Au3PSe4 in Pmn2_1, no. 31
functional: HSE
V/N: 25.7 Å3/atom